{"formula": "orthorhombic Ga2AlAs3", "sg": "Cmc2_1", "xc": "GFN1-xTB (tight binding)", "volume [Å³/atom]": 23.2}
{"formula": "trigonal PbFe2Cl6", "sg": "P-31m", "xc": "PBEsol+SOC", "density of states within about 0.2 eV of the Fermi level [states/eV per atom]": 1.078, "largest spin moment on one atom [μB]": 3.493, "largest orbital moment on one atom, in size [μB]": 0.144}
{"formula": "tetragonal CdNbPt2", "sg": "P4/mmm", "xc": "SCAN+rVV10", "density of states within about 0.2 eV of the Fermi level [states/eV per atom]": 0.376, "mean Fermi velocity [10⁵ m/s]": 6.686}
{"formula": "hexagonal Hf2ScN", "sg": "P6_3/mmc", "xc": "LDA (VWN)", "density of states within about 0.2 eV of the Fermi level [states/eV per atom]": 1.056}